Simulation summary

Q: What does r2SCAN+rVV10 give for one CO molecule in amorphous GeSe2 network (at the saddle point of the hop through one cell's limiting aperture, centered 2.15 Å from the closest atom of the undeformed glass, nearest contact C–Se 3.03 Å) (remark: a learned potential made the glass)?
A: The highest harmonic normal-mode frequency of the gas species with the glass network fixed is 2130 cm-1, the 2nd largest harmonic wavenumber of the guest species with the host immobilized is 180 cm-1, the 3rd highest guest harmonic frequency in the frozen-host approximation is 180 cm-1, the 4th highest harmonic frequency from the guest-only partial Hessian is 90 cm-1 and the 5th highest harmonic frequency from the guest-only partial Hessian is 80 cm-1.

Task: estimate the HSE06-D3(BJ)//r2SCAN+rVV10 result for the reaction Co(hfac)2* → Co vacancy + Co(hfac)2(g) at a top Co atom (originally bonded to 5 F) on CoF2(110) (1.25 nm² cell) (remark: not checked against measurements; another spin state is close in energy).
Answer: etch product desorption energy 2.40 eV

Q: What does PBE0-D3(BJ)/SMD//B3LYP-D4 with 12 explicit outer waters give for the formation of neutral [Fe(C5H7O2)(OH)(H2O)3] and H⁺ from the [Fe(C5H7O2)(H2O)4]⁺ cation in water (ligand, in any protonation state: acetylacetonate) (remark: the same calculation in ωB97M-V/SMD missed its lab check; the method's mean absolute error on like measurements is 2.2 log units)?
A: The dissociation constant (pKa, 25 °C) is 7.9.

Q: What does r2SCAN+rVV10 give for the band of the O-H stretch of hydrogen-bonded OH bonded to Si and Ta (one mode per cell) at the reacting site before the step Ta-O-H* + HfCl4 → Ta-O-HfCl3* + HCl (earlier: TaCl5 binds at O-H and loses Cl as HCl, then H2O replaces the grafted group's Cl with OH, releasing HCl (four times)) on α-cristobalite SiO2(101) surface with 4.9 single silanol groups per nm² (cell covering 1.6 square nanometres) (remark: such values missed their lab check in r2SCAN+rVV10)?
A: The harm. freq. is 3660 cm-1 and the harmonic wavenumber after deuteration (H → D) is 2666 cm-1.

Q: What does RPBE//rev-vdW-DF2 give for WOCl4 adsorbed on Si-terminated tetragonal WSi2(112) precovered with 3.2 N(CH3)2 per nm² (1.24 nm² of surface per periodic cell) (remark: the same calculation in rev-vdW-DF2 missed its lab check on clean surfaces)?
A: The adsorption energy E_ads (negative = bound) is 0.28 eV.

Q: What does r2SCAN give for a free-standing [100] nanowire (d = 0.47 nm) of Al3Hf (space group I4/mmm) (D0₂₂ phase, 4 atoms per 1D unit cell, Al3Hf) (remark: not checked against measurements; magnetic here, unlike the bulk, perhaps spuriously)?
A: The energy ΔE above the bulk crystalline phase (T = 0 K) is 1.911 eV atom⁻¹ and the excess energy per unit nominal surface area at 0 K is 2.12 J m-2.

Q: What does DD-RSH-CAM give for a sodium dopant on a beryllium site in alpha-BeO (remark: a lower state may be missing; a further charge may be stable; this method missed its lab check)?
A: The most positive stable charge state is 2 e and the lowest stable charge state is -1 e.

Task: estimate the r2SCAN+rVV10//rev-vdW-DF2 result for CH3CHOH on Ru(0001) precovered with C7H11 (2,4-dimethylpentadienyl) at 1.3 per nm² (1.59 nm² cell, dmpd: 2,4-dimethylpentadienyl) (remark: the same calculation in rev-vdW-DF2 missed its lab check on clean surfaces).
Answer: formation energy relative to CH4(g), H2O(g) and H2(g) 1.37 eV

Q: What does ωB97M-V/SMD//B3LYP-D4 give for the second transition state in the aqueous oxidation of the Si-C bond of Si(OH)F2-CH3 (a cluster model of a low-k organosilicate) by H2O2 (3 further explicit waters, etchant at 1 mol/L, multistep oxidation; at this point: C-O forms, Si-C breaks, O-O breaks and H transfer) (remark: probably too high, as this functional overestimates saddles with a long O-O bond)?
A: The Wiberg bond order between the central Si and the leaving C is 0.52, the q_IAO(central Si) is 1.92 e and the IAO charge on the leaving C is -0.81 e.

Q: What does r2SCAN with a full core hole give for an O atom (neighbours Zn at 2.01 Å (which has 4 O), Zn at 2.03 Å (4 O), In at 2.21 Å (6 O), In at 2.23 Å (5 O)) in a-InZnO (In:Zn = 1:2) (non-defective cell, melt-quench realization 2, spectrum broadened by 1 eV, photon energies calibrated using the experimental ZnO peak) (remark: such values missed their lab check; a learned potential made the glass)?
A: The X-ray absorption onset E_onset at the O K edge (0.25 Mb criterion) is 531.34 eV, the center of gravity of the O K-edge absorption from 528 to 548 eV is 538.51 eV, the X-ray absorption peak energy E_p (O K edge, 1st of 3 peaks) is 532.6 eV, the O K-edge XAS peak position (peak 2 of 3) is 538.3 eV and the O K-edge absorption peak energy (3rd of 3 peaks) is 544.0 eV.

Task: estimate the ωB97X-D3(BJ) result for the transition state of the gas-phase ligand exchange MoO2(acac)2 + SiH3N(CH3)2 → MoO2(N(CH3)2)(acac) + SiH3OC(CH3)(CHC(CH3)(O)) (singlet path, step 1 of 2; acac: acetylacetonate).
Answer: r(Si–O) for the bond made in the reaction 2.11 Å and Mayer bond order of the Si–O bond formed in the reaction 0.31

Q: What does LDA give for cation-codoped polar orthorhombic ZrO2 containing Ge (6.25% of cation sites) and Ti (6.25% of cation sites) (fully relaxed (zero stress), one Zr28Ge2Ti2O64 SQS realization, single ferroelectric domain, Voigt axes 1 ∥ long lattice vector and 3 ∥ P counted from fluorite) (remark: not checked against measurements)?
A: The elastic constant C11 is 315 GPa, the elastic constant C22 is 369 GPa, the elastic constant C33 is 372 GPa, the elastic constant C23 is 125 GPa, the elastic constant C13 is 99 GPa and the elastic constant C12 is 122 GPa.

Q: What does HSE06-D3(BJ)//r2SCAN+rVV10 give for the reaction GeH3C4H9(g) → GeH2C4H9* + H* (dissociative adsorption) at neighbouring atoms of two dimers in one row (bare Si and bare Si) on clean Si(001)-(2×1) surface (calculated in a cell of 2.36 square nanometers) (remark: not checked against measurements; a state with two lone dangling bonds may have a lower, spin-polarized form)?
A: The reaction energy relative to the separated reactants is -2.52 eV.

Q: What does PBEsol give for Cl on Se's site next to Cl on Se's site in 2H-WSe2 (space group P63/mmc) (2H polytype, at the measured lattice, charge -1, C2v but nearly D3h symmetry, local vibrational mode: the only one, in a phonon gap) (remark: its lab check passed, but had no case like this)?
A: The harm. freq. is 157 cm-1.

Q: What does r2SCAN on r2SCAN+rVV10 geometries give for a C atom (bonded to 3 C and Ru) of intact adsorbed Ru(EtCp)2 on bare monoclinic HfO2(001) (coverage 0.95 per nm²) (remark: the surface is metastable, as it has a lower form; partly dissociated, with a bond stretched by over 18%; a bond of the surface opens)?
A: The ground-state partial charge on C from Bader analysis is -0.07 e, the net Bader charge of the core-ionized carbon atom, core-hole charge included is -1.14 e and the adsorbate Bader electron gain in the core-hole state (overstates charge transfer) is 0.21.

Q: What does PBEsol on HSE06 geometries give for Ir on Al's site in alpha-Al2O3 (space group R-3c) (charge +2, spin 1, about C1 symmetry, nucleus: Al with 6 O at 1.81 to 2.04 Å, 2.89 Å from the atom with the most spin)?
A: The e²qQ/h of ²⁷Al is -3.38 MHz and the Voronoi spin population of the atom is 0.006 electrons.

Q: What does r2SCAN+rVV10 give for the band of the C-H stretch of CH3 bonded to N (the higher in wavenumber of 2 such; one mode per cell) at the reacting site after the step N-H* + Hf(NMe2)4 → N-Hf(NMe2)3* + HNMe2 on β-Si3N4(10-10) with 4.5 NH2 and 4.5 NH per nm² (1.3 nm² cell) (remark: not checked against measurements; the product may have lower forms)?
A: The IR band intensity per simulation cell (electric field along the surface normal) is 5.0 km/mol.

Q: What does transition-state theory on RPBE//r2SCAN+rVV10 give for the reaction Et* + H* → C2H6 (ligand's removal by adsorbed hydrogen; following C2H6 → Et* + H*) on clean (111) surface of Pt (cell cross-section 1.07 nm² parallel to the surface) (remark: not checked against measurements; its electronic state is in doubt)?
A: The log₁₀ of the first-order rate constant for barrier crossing at 100 °C, in s⁻¹ is 2.5, the log₁₀ of the first-order rate constant for barrier crossing at 200 °C, in s⁻¹ is 4.8, the log₁₀ of the first-order rate constant for barrier crossing at 300 °C, in s⁻¹ is 6.3 and the log₁₀ of the first-order rate constant for barrier crossing at 400 °C, in s⁻¹ is 7.3.

Task: estimate the rev-vdW-DF2 result for atomic I adsorbed on Co/Si-terminated CoSi(100) precovered with 3.4 CH2CHCH2 per nm² (1.17 nm² of surface per periodic cell).
Answer: nearest surface Co distance from adsorbate I 2.57 Å

Task: estimate the HSE06 result for the adjacent Nb_W–Cl_S complex in free-standing monolayer 2H-WS2 (remark: such sites, shapes and spins missed their lab check).
Answer: spin magnetic moment per supercell, charge state 0 0.0 μ_B, Nb–S bond length to the nearest neighbor (q = 0) 2.43 Å, Bader charge of the Nb atom in charge state 0 1.67 e, Cl–W bond length to the nearest neighbor (q = 0) 2.46 Å, Bader charge of the Cl atom in charge state 0 -0.56 e and spin magnetic moment per supercell, charge state -1 1 μ_B

Q: What does r2SCAN give for an O atom (bonded to 4 Zn; 2.86 Å from the defect) at interstitial H (charge -1; as H on metal; nearest metals Zn at 1.6 Å, Zn at 1.7 Å, Zn at 2.8 Å, Zn at 3.1 Å and Zn at 3.2 Å) in a-GaZnO (Ga:Zn = 1:5) (remark: not checked against measurements; a learned potential made the glass; usually not the lowest form at this charge; includes a lasting rearrangement of the glass; without the cell's charged background, about 0.2 eV higher per unit of positive charge; with the core hole its sign may differ)?
A: The initial-state oxygen 1s core-electron binding energy minus its mean value in the film without defects is 0.15 eV and the defect-induced initial-state shift in the O 1s binding energy of the same atom is -0.04 eV.

Task: estimate the r2SCAN result for the gallium-silicon pair (Ga_In–Si_In) in bixbyite In2O3 (charge +1, C1 symmetry, local vibrational mode: the 3rd highest of 4 found about its light atoms).
Answer: fraction of the mode's kinetic energy localized on the defect's Si atom 0.44, proportion of the vibrational mode's kinetic energy carried by an O neighbour 1.70 Å away from the Si of the defect (greatest share of 3 such neighbours) 0.17, fractional contribution to the mode's kinetic energy from the 2nd largest contributor of 3 oxygen atoms 1.70 Å from the defect's silicon 0.15, mode kinetic energy fraction on O at 1.70 Å from the defect Si atom (3rd highest value among 3 such neighbors) 0.11 and angle of the mode eigenvector to a ⟨110⟩ axis at the defect's silicon atom 20 deg

Q: What does r2SCAN with HSE06 band edges give for a tantalum dopant on a zinc site in S3SeZn4 (space group P-43m) (ordered alloy) (remark: spin-orbit coupling matters here, and is left out; less sure for a partly filled d or f shell; a charge may not be stable; the host's gap may be too narrow)?
A: The (1+/0) defect level above the top of the valence band is 2.76 eV, the (1+/0) defect level below the bottom of the conduction band is 0.27 eV, the (0/1-) defect level above the top of the valence band is 2.81 eV and the (0/1-) defect level below the bottom of the conduction band is 0.22 eV.

Task: estimate the PBE0-D3(BJ)//ωB97X-D3(BJ) result for the gas-phase ligand exchange AlH2(CH3) + BH3 → AlH3 + BH2CH3 (remark: not checked against measurements).
Answer: enthalpy change of the reaction at 298 K -14.1 kJ/mol